First-principles data

| Compound | Symmetry | Theory | ε2^inter(3 eV) | ε2^inter(5 eV) |
|---|---|---|---|---|
| AgAu3In | #11 | r²SCAN | 6.7 | 4.1 |
| InSn2Se4 | #122 | r²SCAN+rVV10 | 8.9 | 8.9 |